Computed values

We ran DFT (PBE) on L12 Pd3Au (space group Pm-3m) and found that its volume is 16 Å³/atom.
We ran SevenNet-0 (machine-learned potential) on CdHgZnS3 (space group P3m1) (-2.4% biaxial strain in the (0001) plane) (remark: without LO-TO splitting) and found that its highest zone-center phonon frequency is 307 cm-1.